Computed values

According to HSE06, Ni$_2$AuZn (space group #65) (remark: doubtful: the average over energy may be far from the value at the Fermi level itself, and can even change the other way) has a density of electronic states g(E) within roughly 0.2 eV on either side of the Fermi level of 0.285 states/eV per atom. According to LDA (VWN), GeSeS (space group P2/m) has a density of electronic states g(E) within roughly 0.2 eV on either side of the Fermi level of 0.156 states/eV per atom. At the r2SCAN level, Zr$_2$In (space group #194) shows a density of electronic states g(E) within roughly 0.2 eV on either side of the Fermi level of 1.002 states/eV per atom, a free-carrier plasma energy averaged over all directions of 3.853 eV, a Drude plasma frequency for light polarized in the basal plane of 2.955 eV, an intraband plasma frequency ω$_p$ (E ∥ c) of 5.202 eV, a ρ × λ (directional average) of 12.11 10⁻¹⁶ Ω m² and a basal-plane ρλ of 18.98 10⁻¹⁶ Ω m². According to r²SCAN+rVV10, PtCu2Al (space group Pmm2) has a density of electronic states g(E) within roughly 0.2 eV on either side of the Fermi level of 0.315 states/eV per atom, a Fermi-surface average of v$_F$ of 7.573 10⁵ m/s, a free-carrier plasma energy averaged over all directions of 6.638 eV and a ρ × λ (directional average) of 9.743 10⁻¹⁶ Ω m². At the r2SCAN level, NiPdIn4 (space group P4/mmm) shows a density of electronic states g(E) within roughly 0.2 eV on either side of the Fermi level of 0.433 states/eV per atom. At the optPBE-vdW level, Cu8Co (space group I4/mmm) shows a density of electronic states g(E) within roughly 0.2 eV on either side of the Fermi level of 0.609 states/eV per atom, a spin polarization near the Fermi level of -50.58 % and a max. atomic spin moment m$_s$ of 1.294 μ_B. At the SCAN+rVV10 level, SnTe2 (space group R-3m) (remark: doubtful: it relaxed to a cell whose proportions differ from the given one's by over 8%) shows a density of electronic states g(E) within roughly 0.2 eV on either side of the Fermi level of 0.478 states/eV per atom. At the HSE03 level, RuNi$_2$Cu (space group #187) (biaxially strained by -0.5% in the (11$\bar{2}$0) plane) shows a density of electronic states g(E) within roughly 0.2 eV on either side of the Fermi level of 0.684 states/eV per atom, a Fermi-surface average of v$_F$ of 4.850 10⁵ m/s, an energy difference ΔE with respect to the unstrained lattice of 0.609 meV atom⁻¹ and an average in-plane normal stress (+ tensile, − compressive) of -1.757 GPa.